MACE-MPA-0 (machine-learned potential) run on CuZnGe2O6 (space group R3, No. 146) finished: lowest optical phonon at the zone centre (negative if imaginary) = 120.8 cm⁻¹